Computed values

Q: What does DFT (r2SCAN) give for a CdMg gate on a-HfO2 (remark: a learned potential made the glass; this method failed a lab check: effective work function on HfO₂)?
A: The EWF is 3.26 eV.

Q: What does r²SCAN+rVV10 give for orthorhombic ZrO2(100) with a hexagonal Mg(10-10) overlayer (remark: this method failed a lab check: work of separation)?
A: The work of separation is 1.17 J/m².

Q: What does r²SCAN+rVV10 with HSE06 band edges give for orthorhombic CaSc2O4(100) on top of rhombohedral MoS2(0001)?
A: The valence band offset ΔEv (positive if lower in the substrate) is -0.177 eV and the conduction band offset ΔEc (positive if lower in the substrate) is 3.61 eV.

Q: What does r²SCAN+rVV10 with HSE06 band edges give for monolayer WSSe (S side down) on Mo(100) (remark: this method failed a lab check: a barrier's change between two contacts, against spectra)?
A: The Schottky barrier Φn is 0.535 eV and the Schottky barrier Φp is 1.39 eV.

Q: What does r²SCAN+rVV10 give for rhombohedral ZnTiO3(0001) with a cubic Pb(111) overlayer, lattice match 3 (remark: this method failed a lab check: work of separation)?
A: The work of separation is 0.742 J/m².

Task: estimate the r²SCAN+rVV10 result for 1L-HfSeS/1L-PdS2.
Answer: binding energy per unit area 14.4 meV/Å², interfacial distance 3.20 angstrom and interfacial dipole step ΔV 0.0583 eV

Q: What does r²SCAN+rVV10 give for bilayer MgCl2 (group 164)?
A: The work of separation is 0.170 J/m², the interlayer sliding stiffness is 9.56 GPa/nm and the interlayer distance between facing atomic planes is 3.11 angstrom.

Task: estimate the HSE06 with r²SCAN's spin-orbit shift result for 1L-GeSe/1L-phosphorene.
Answer: computed bandgap of the bottom layer 1.55 eV and computed bandgap of the top layer 1.82 eV

Task: estimate the r²SCAN+rVV10 with HSE06 band edges result for orthorhombic Na2PtO2(011) on top of rhombohedral CaSnF6(11-20), lattice match 2.
Answer: valence band offset ΔEv (positive if lower in the substrate) 6.77 eV and conduction band offset ΔEc (positive if lower in the substrate) 1.99 eV

Q: What does r²SCAN+rVV10 give for rhombohedral Bi2Te3(0001) with an orthorhombic MoP2(111) overlayer?
A: The minimum interfacial distance is 2.88 angstrom and the interface dipole barrier is 0.425 eV.

Task: estimate the r²SCAN+rVV10 result for orthorhombic NaAlF4(010) with a hexagonal Ti(10-11) overlayer.
Answer: minimum interfacial distance 2.30 angstrom and interface dipole barrier 2.11 eV

Q: What does r²SCAN+rVV10 give for cubic CoSi2(110) with a cubic LaB6(111) overlayer, lattice match 3?
A: The work of separation is 2.22 J/m², the minimum interfacial distance is 2.04 angstrom and the work function difference (film minus the substrate) is -1.17 eV.